Simulation summary

With DFT (r2SCAN), we obtain for interstitial H near the SiO2/Si0.75Ge0.25(110) interface, with the Si0.75Ge0.25 strained to Si (depth 0.2 Å in Si0.75Ge0.25 (interface 1), 1-fold Si coordination for q = +1, 1-fold for q = -1) (remark: one site in one model; shallow levels aren't counted; its rebonding leaves an atom further out short of a bond; its depth differs with its charge) an equilibrium trap charge state with the Fermi level at E_v of Si0.75Ge0.25 of 1 e and a q(E_F = E_CBM), Si0.75Ge0.25 of -1 e.